First-principles data

Measurements on unstrained SiC (6H, P63mc) find a hole mass of 1 m_e. With GGA-PBEsol, we obtain for 6H-carborundum in P63mc (+2.4% biaxial strain in the (11-20) plane, other dimensions held) a directionally averaged hole effective mass (harmonic mean) of 0.632 m_0, an E_strain of 20.54 meV/atom and a mean in-plane stress σ∥ (positive = tensile) of 12.66 GPa.
Calculations on trigonal ordered In0.75Al0.25P0.75As0.25 in P3m1 (+1.5% uniaxial strain along [0001]) with GLLB-SC yield a directionally averaged hole effective mass (harmonic mean) of 0.211 m_0.
Calculations on tetragonal ordered In0.25Sc0.25Al0.5N in P-42m with r²SCAN (remark: doubtful) yield a directionally averaged hole effective mass (harmonic mean) of 2.312 m_0.
With GGA-PBEsol, we obtain for monoclinic YInGa4Al2N8 in Pm (-1.2% uniaxial strain along [100]) a directionally averaged hole effective mass (harmonic mean) of 0.872 m_0, an E_strain of 1.229 meV/atom and a stress along the uniaxial loading direction (positive for tension) of -2.554 GPa.